Calculated properties

Q: What does PBEsol on r2SCAN geometries give for a Mgᵢ center in ZrB₂ (zirconium diboride) [P6/mmm] (remark: not checked against measurements; may not be converged with the cell's size; it pushes an atom of B off its site)?
A: The solution energy (against bulk Mg) is 10.30 eV.

Q: What does transition-state theory on r2SCAN+rVV10 give for isolated Co_ad on Mo(110) (biaxial tension, ε = 1.5%) (remark: not checked against measurements; functionals disagree on its spin)?
A: The rate per path of hopping in the easiest direction (25 °C) is 390000 s⁻¹, the rate per path of hopping in the easiest direction (100 °C) is 9.2e+06 s⁻¹, the rate per path of hopping in the easiest direction (250 °C) is 3.4e+08 s⁻¹ and the rate per path of hopping in the easiest direction (400 °C) is 2.5e+09 s⁻¹.

Q: What does PBEsol on r2SCAN geometries give for a Fe_Al center in Ni₂Al₃ [P-3m1] (most favorable crystallographically distinct site, rich conditions limited only by the pure elements or spontaneous vacancies, no other intermetallics or compounds included) (remark: not checked against measurements)?
A: The solution energy (Ni-rich, Fe from bulk Fe) is 0.85 eV and the solution energy (Al-rich, Fe from bulk Fe) is 1.88 eV.

Q: What does HSE06 on r2SCAN geometries give for SiC (polytype 3C, space group F-43m, dopant Be, C-site dopant occupancy 3.12%, concentration 1.5×10²¹ cm⁻³) (periodic dopant array, charge state q = 0, cell fixed to the undoped r2SCAN lattice, local symmetry -42m, no SOC) (remark: not checked against measurements; another form is close in energy, and other methods may prefer it)?
A: The shift on doping of the lowest level into which the conduction band edge splits (minority spin) is 0.076 eV, the spectral weight of the lowest level into which the conduction band edge splits (minority spin) is 33 %, the shift on doping of the second-lowest level into which the conduction band edge splits (minority spin) is 0.148 eV and the spectral weight of the second-lowest level into which the conduction band edge splits (minority spin) is 63 %.

Q: What does transition-state theory on r2SCAN+rVV10 with PBEsol's prefactor give for a single Y adatom on Rh(110) (remark: this method missed its lab check on barriers; the slab's magnetism may be an artefact; only a scale, as the barrier is under 3 kT)?
A: The rate per path of hopping in the easiest direction (25 °C) is 9.6e+10 s⁻¹, the rate per path of hopping in the easiest direction (100 °C) is 1.6e+11 s⁻¹, the rate per path of hopping in the easiest direction (250 °C) is 2.8e+11 s⁻¹ and the rate per path of hopping in the easiest direction (400 °C) is 3.8e+11 s⁻¹.

Q: What does HSE06 ΔSCF give for a C atom (bonded to 2 H at 1.08 to 1.09 Å and 2 Si at 1.95 to 1.98 Å; bonded to the added H; 0.7 Å into the amorphous SiO2 from the interface at the Si face (0001) of 4H-SiC) at interstitial H (charge 0; spin moment 1 μB; 1.2 Å into the amorphous SiO2 from the interface at the Si face (0001) of 4H-SiC) in a stack of SiO2 on the polar faces of 4H-SiC (remark: atoms' shifts narrowly missed their lab check; one small model of the interface; the mean of any spin-split line)?
A: The core-level C 1s binding-energy shift (relative to the same atom without the defect) is -0.20 eV.

Q: What does TASK on r2SCAN+rVV10 geometries give for a shorted capacitor of polar (Pca21) Hf0.5Zr0.5O2 (111) between Ru(0001) electrodes (6 cation planes thick, ordered alloy, hcp Ru strained to fit the film, abrupt single-domain model, polarization counted from cubic fluorite, with Hf in place of all the outermost cations at its top interface, at the bottom electrode) (remark: the same calculation in r2SCAN+rVV10 missed its lab check; includes any change in the interface's bonding)?
A: The change in the electron barrier on polarization switching (pointing away from the electrode minus toward it) is -0.24 eV.

Task: estimate the DD-r2SCAN result for Hf_In-V_O in c-indium sesquioxide (indium site having 6 oxygen neighbours, mean distance 2.19 Å, excess of spin-up over spin-down worth 0 μB at charge +3 and 1 μB at charge +2) (remark: the pair isn't bound at some charges; the host also self-traps holes; from an extrapolated curve; such barriers missed their lab check, and real ones can be far lower).
Answer: Marcus capture barrier (hole capture at charge +2) 1.20 eV

Task: estimate the PBEsol on r2SCAN geometries result for an Au_Pd center in Pd₂Si (palladium silicide) [P-62m] (most favorable crystallographically distinct site, rich conditions limited only by the pure elements or spontaneous vacancies, no other intermetallics or compounds included) (remark: not checked against measurements).
Answer: solution energy (Pd-rich, Au from bulk Au) 0.88 eV and solution energy (Si-rich, Au from bulk Au) -0.26 eV

Task: estimate the rev-vdW-DF2//r2SCAN+rVV10 result for SiH₃(NiPr₂) adsorbate on the (110) face of fluorinated rutile SnO₂, 4.7 terminal F/nm² and 4.7 bridging F/nm² (coverage 0.78 per nm², reacted: its Si on 2 F, rearranged, and in the adsorbate 1 Si-H bond opened and 1 N-H bond formed) (remark: not checked against measurements; electrons probably enter the slab's conduction band, so it's sensitive to the cell and method; depends on the slab's thickness; other products may be lower).
Answer: reactive adsorption energy from the gas (negative if exothermic) -3.76 eV

Task: estimate the RPBE result for in-plane Pt diffusion at the Cu(111)/TiN(111) coincidence interface (N-terminated TiN) (4:3 lattice match, 30° rotation, strains of -2.4% and -2.4% in TiN) (remark: the same calculation in r2SCAN missed its lab check; an idealized interface).
Answer: energy of the substitutional Pt above the most stable state of Pt there 0.00 eV and energy of the pair of substitutional Pt and a vacancy on Cu sites above the most stable state of Pt there 0.14 eV

Task: estimate the RPBE//r2SCAN+rVV10 result for the etch step (*O)SiF3 + HF(g) + NH3(g) → *OH + NH3(g) + SiF4(g) (HF breaking the last Si-O back bond, with NH3 as the proton's relay; once the site has reacted with 1 HF) on α-quartz SiO2(0001) with 9.7 geminal silanols per nm² (1.44 nm² cell) (remark: r2SCAN+rVV10 missed its lab check on barriers; a barrierless path may exist; a lower path may exist).
Answer: activation barrier (from the start of the path) 1.30 eV, transition-state energy (relative to the separated reactants) 0.58 eV, reverse barrier (from the adsorbed products) 1.57 eV and overall barrier (largest rise from any state to a later one, desorption included) 1.30 eV

Task: estimate the r2SCAN on HSE06 geometries result for Si_Hf-Ti_Hf in ferroelectric orthorhombic hafnium dioxide (charge +1, spin 1/2, about C1 symmetry, nucleus: O with 3 Hf at 2.00 to 2.23 Å, 2.79 Å from the atom with the most spin) (remark: a lower, rearranged state exists; the electron may be partly the host's own).
Answer: quadrupole coupling eQVzz/h of ¹⁷O 1.72 MHz and net spin on the atom (in its Voronoi cell) 0.043 electrons

Task: estimate the ωB97M-V/SMD//B3LYP-D4 with no outer waters result for the reaction [Cr(H₂O)₆]³⁺ + Br⁻ ⇌ [CrBr(H₂O)₅]²⁺ + H₂O in aqueous solution (remark: this method missed its lab check; the method's mean absolute error on like measurements is 9.3 log units).
Answer: log10 of the binding constant at 25 °C 7.9 and standard Gibbs energy of reaction at 25 °C -44.9 kJ/mol

Q: What does DD-r2SCAN give for a Re_Mg center in rock-salt magnesia (total magnetization (μB): 1 for q = +4, 2 for q = +3) (remark: an unsure charge correction; such values missed their lab check)?
A: The emission width at 0 K (electron capture at charge +4) is 0.75 eV.

Q: What does r2SCAN+rVV10 give for the band of the bend of SiH bonded to three Si (4 modes per cell) beside the reacting site before the step SiH2Cl2(g) → SiH2Cl* + Cl* (at two bonded surface atoms (bare Ge and bare Ge)) on Si(110) with adsorbed H covering the rest of the surface (simulation cell of 1.3 nm²)?
A: The harmonic wavenumber (intensity-weighted mean) is 626 cm-1 and the harmonic wavenumber with D in place of H is 468 cm-1.

Q: What does r2SCAN-D4/SMD//B3LYP-D4 with no outer waters give for the formation of [TiO(C₆H₅NO₂)(H₂O)₄]²⁺ from [TiO(H₂O)₅]²⁺ and C₆H₅NO₂ in aqueous solution with release of H₂O (ligand, in any protonation state: picolinate) (remark: not checked against measurements, and ωB97M-V/SMD's mean absolute error on binding constants is 9.3 log units)?
A: The log10 of the equilibrium constant at 25 °C is 4.9.

Q: What does r2SCAN give for the polar Pca2₁ phase of Hf₀.₅Zr₀.₅O₂ with 6.25 cat.% Pr and compensating vacancies on 1.56% of O sites (zero stress, single Hf₁₅Zr₁₅Pr₂O₆₃ SQS cell, homogeneous polarization switching with polar and spacer layers interchanged) (remark: the same calculation in r2SCAN+rVV10 missed its lab check; the saddle didn't fully converge; another path to the same state is lower; real films switch at far lower fields)?
A: The intrinsic coercive field from the path's steepest slope (forward) is 12.4 MV/cm and the intrinsic coercive field from the path's steepest slope (backward) is 7.9 MV/cm.

Task: estimate the CCSD(T)//ωB97X-D3(BJ) result for Cl⁻ formation from gaseous ReO₂Cl₃ by electron-induced ion-pair dissociation, leaving ReO₂Cl₂⁺ (remark: not checked against measurements; some of this molecule's thresholds have a large triples correction).
Answer: thermochemical threshold energy at 0 K 7.25 eV

Q: What does rev-vdW-DF2//r2SCAN+rVV10 give for the reaction Mn* + 2 Cl* + 2 N2H4(g) → Mn vacancy + MnCl2(N2H4)2(g) at a top Mn atom (originally bonded to 5 Cl) on MnCl₂(10-14) (cell area 1.58 nm²) (remark: not checked against measurements)?
A: The overall reaction energy per atom removed is 0.17 eV.

Q: What does HSE06//r2SCAN+rVV10 give for the reaction H(surface) + 1/2 Br2(g) → Br(surface) + 1/2 H2(g) on germanium (111), monolayer hydrogen-terminated (one H per top Ge atom), after 7.2 H per nm² are replaced by bromine (cell area 1.25 nm²) (remark: r2SCAN+rVV10 missed its lab check on metals)?
A: The mean reaction energy (from zero up to this coverage) is -1.08 eV.

Q: What does r2SCAN give for Ti_Zr-Oᵢ in monoclinic zirconium oxide [P2₁/c] (q = +1, point group C1)?
A: The bond length O-O (at the defect) is 1.375 Å and the net spin moment is 1 μB.

Task: estimate the LAK on r2SCAN geometries result for InGaZnO4 (R3m) with V on 11.1% of the Zn sites (1.4×10²¹ cm⁻³) (crystal with Ga and Zn in separate layers, periodic array of neutral dopants, at the undoped r2SCAN lattice, no spin-orbit coupling) (remark: not checked against measurements).
Answer: mean energy of the minority-spin V d level in the conduction band (above the valence band edge) 5.42 eV, bottom of the minority-spin V d level in the conduction band (above the valence band edge) 5.16 eV, top of the minority-spin V d level in the conduction band (above the valence band edge) 5.75 eV, filling of the minority-spin V d level in the conduction band 0.0 % and share on V of the minority-spin V d level in the conduction band 61 %

Task: estimate the ωB97X-D3(BJ) result for the gas-phase reaction Hf(CH3CH(CH3)O)4 + SiH3NHSiH3 → Hf(CH3CH(CH3)O)3(N(SiH3)2) + CH3CH(CH3)OH (second reactant: a molecular model of an imide bridge; surface modeled: silicon nitride).
Answer: Hf-O distance (reacting bond in the first reactant) 1.94 Å, Hf-O Mayer bond order (reacting bond in the first reactant) 1.00, Hirshfeld charge on the Hf in the first reactant 0.82 e, H-N distance (reacting bond in the second reactant) 1.01 Å and H-N Mayer bond order (reacting bond in the second reactant) 0.91

Task: estimate the r2SCAN+rVV10 on r2SCAN geometries result for an excess Co atom in non-crystalline Ta₂O₅ (charge state 0, averaged over the lowest-energy site in each cell) (remark: not checked against measurements; a learned potential made the glass; charge or spin leaves the guest in some cells; an electronic state is unsure).
Answer: solution energy (against bulk Co) 1.72 eV and solution energy (against a free Co atom) -3.18 eV

Task: estimate the LAK on r2SCAN geometries result for InGaZnO₄ (space group R3m) with 4% Ta substitution on the Ga sublattice (4.9×10²⁰ cm⁻³) (non-SOC calculation, crystal with distinct Ga and Zn layers, ordered array of charge-neutral dopants, undoped lattice constants from r2SCAN) (remark: the same calculation in HSE06 missed its lab check).
Answer: calculated change in the band gap on doping (between the host-like band edges) 0.000 eV

Q: What does HSE06 give for As on Si's site next to Cl on C's site in 4H-SiC [P63mc] (in its lowest form at each charge) (remark: not checked against measurements)?
A: The lowest principal value of the elastic dipole (positive if it expands the crystal) (charge 0) is 20.9 eV, the middle principal value of the elastic dipole (positive if it expands the crystal) (charge 0) is 25.2 eV and the highest principal value of the elastic dipole (positive if it expands the crystal) (charge 0) is 26.5 eV.

Q: What does transition-state theory with Eckart tunneling on ωB97M-V//ωB97X-D3(BJ) give for the gas-phase reaction Ru(C2H5)Cp(CO)2 + Si(OH)(OSiH3)3 → Ru(C2H5)(OH)(CO)2 + Si(OSiH3)3(cyclo[CHCHCHCHCH]) (second reactant: a molecular model of a lone silanol; surface modeled: silica) (remark: not checked against measurements; another of the model's groups binds in the highest saddle, which may lie too low)?
A: The log10 of the reaction probability per collision (100 °C, high-pressure limit) is -38.5, the log10 of the reaction probability per collision (200 °C, high-pressure limit) is -30.3, the log10 of the reaction probability per collision (300 °C, high-pressure limit) is -25.4 and the log10 of the reaction probability per collision (400 °C, high-pressure limit) is -22.7.

Task: estimate the rev-vdW-DF2 result for an ordered monolayer of the phosphonic acid C6H7O3P (R-PO(OH)2 → RPO3H* + ½ H2, R = phenyl) on pristine (110) facet of Cu (molecular coverage 4.46 nm⁻², 2 per periodic cell) (remark: this kind of calculation missed its lab check; such tilts were far too large; a proton has passed between the heads, so the equation gives their average form).
Answer: mean tilt of the tails from the surface normal 18 degrees

Q: What does CCSD(T)//ωB97X-D3(BJ) give for the gas-phase protolysis RhCl3 + (CH3)2NNH2 → Rh(CH3N(CH3)NH)Cl2 + HCl (remark: the same calculation in ωB97M-V missed its lab check on activation energies; the saddle lies below the separated products; a ground state's spin is unsure; its basis overbinds saddles with such heavy atoms, so the barrier is probably too low)?
A: The activation enthalpy at 298 K (from separated reactants, singlet path) is -162.4 kJ/mol.

Task: estimate the DD-r2SCAN result for a Hg_Ti center in rutile titania (M_tot = 0 μ_B at q = 0, M_tot = 1 μ_B at q = -1, metastable state at q = -1) (remark: one charge is never the lowest (negative U); the carrier changes its orbital on the way; depends on the cell's size; from an extrapolated curve; such barriers missed their lab check, and real ones can be far lower).
Answer: classical capture barrier from the configuration-coordinate curves (electron capture at charge 0) 0.05 eV and Marcus capture barrier (electron capture at charge 0) 0.07 eV

Task: estimate the transition-state theory on rev-vdW-DF2//r2SCAN+rVV10 result for the etch step *Al + *NH2 + HCl(g) + H2O(g) → *Al-Cl + H2O(g) + NH3(g) (HCl turning NH2 into NH3, with H2O as the proton's relay) on AlN(10-10) surface with one NH₂ on every surface Al atom and one H on every surface N atom (in-plane cell area of 0.93 nm²) (remark: not checked against measurements; a higher saddle may lie on the way; the products lie above the transition state; the saddle covers only a later part of the step).
Answer: log10 of the rate constant of crossing the barrier in s⁻¹ (from the start of the path, 25 °C) -8.6, log10 of the rate constant of crossing the barrier in s⁻¹ (from the start of the path, 250 °C) 0.7 and log10 of the rate constant of crossing the barrier in s⁻¹ (from the start of the path, 600 °C) 5.7